Formula & Symmetry & Case & measured & Method & Remark & Result \\
\hline
tetragonal Zn$_2$Ca$_2$OSe$_2$F$_2$ & I4/mmm, tetragonal & - & - & DFT-PBEsol & - & arithmetic mean of the Voigt and Reuss shear moduli 32.06 GPa; polycrystalline Young's modulus (Hill) 84.46 GPa; single-crystal elastic constant C11 146.6 GPa; single-crystal elastic constant C12 80.82 GPa; single-crystal elastic constant C13 51.03 GPa \\
monoclinic Zn$_3$Pb$_3$Te$_5$Se & Cm, monoclinic & - & - & SCAN & - & calculated electronic band gap 0.63 eV \\
orthorhombic AlIn$_2$ScN$_4$ & Cmmm, orthorhombic & - & - & DFT (r2SCAN) & - & longest N bond length in the first coordination shell 2.381 angstrom \\
monoclinic AuAgGe$_2$Se$_2$S$_4$ & Cm, monoclinic & - & - & rVV10 & - & enthalpy of formation -0.20 eV/atom \\
CsMgI3 & P63/mmc & - & - & HSE06+BSE & - & ground-state direct-exciton binding energy 0.795 eV; refractive index at λ = 589 nm from the Bethe–Salpeter equation 2.128 \\
FeCl4 & Cmmm & - & - & r2SCANh & - & magnetic moment 0.00 μB/atom \\
tetragonal gallium nitride (GaN) & P4$_2$/mnm, tetragonal & at 8 GPa & GaN (P63mc): thermal conductivity 2 W/(cm K) (single crystal, 1e+18 carriers per cm³, in the basal plane, 298 K, n-type, laser flash), thermal conductivity 2 W/(cm K) (single crystal, 1e+18 carriers per cm³, along c, 298 K, n-type, laser flash); GaN (P63mc) at ambient pressure: thermal conductivity 2 W/(cm K), or 200 W/(m K) (approximate) & DFT-PBEsol & - & lowest zone-center optical phonon frequency (negative if imaginary) 61.37 cm^-1; κ$_l$,avg (300 K) 146.0 W/m·K; phonon thermal conductivity perpendicular to the c-axis at room temperature 130.7 W/m·K; lattice thermal conductivity in the c direction at room temperature 176.6 W/m·K; average lattice thermal conductivity of the isotopically pure crystal at room temperature 158.8 W/m·K \\
AuCu5 & P-62m & - & - & DFT (LDA) & - & V/N 12.1 Å3/atom \\
rhombohedral SrSiF & R$\bar{3}$m, rhombohedral & - & - & SOGGA11 & doubtful: it relaxed to a cell whose proportions differ from the given one's by over 8% & enthalpy of formation -1.99 eV/atom \\
hexagonal CsBrF$_2$ & P6$_3$/mmc, hexagonal & - & - & PET-MAD-S 1.6 (machine-learned potential) & - & V/N 30.9 Å3/atom \\
A15 RhNb$_3$ & - & +2% biaxial strain in the (111) plane & - & DFT (r2SCAN) & - & mean density of states in a window of roughly ±0.2 eV centred on E$_F$ 0.681 states/eV per atom; energy relative to the unstrained structure 11.96 meV/atom; avg. in-plane stress (+ = tension) 5.417 GPa \\
tetragonal Ru$_2$YP$_2$ & I4/mmm, tetragonal & - & - & HSEsol & without LO-TO splitting & top zone-centre optical mode 448 cm^-1 \\
rhombohedral RuAu$_2$Br$_6$ & R$\bar{3}$, rhombohedral & - & - & r2SCAN+rVV10 & - & enthalpy of formation -0.36 eV/atom \\
hexagonal Al$_6$Ti$_2$Y & P6/mmm, hexagonal & - & - & MACE-MPA-0 (machine-learned potential) & - & single-crystal elastic constant C44 72.14 GPa; Poisson's ratio (Voigt–Reuss–Hill average) 0.214; v$_L$ (polycrystal) 6.716 km s⁻¹; polycrystalline shear wave velocity 4.052 km s⁻¹; Debye temperature Θ$_D$ from the average sound velocity 515.2 K \\
trigonal Ni$_2$CaAs$_2$ & P$\bar{3}$m1, trigonal & - & - & r2SCAN+SOC & - & mean density of states in a window of roughly ±0.2 eV centred on E$_F$ 0.584 states/eV per atom \\
CoGa2Se4 & I-42m & +0.75% biaxial strain in the (001) plane & - & hybrid DFT (HSE06) & - & V/N 24.4 Å3/atom \\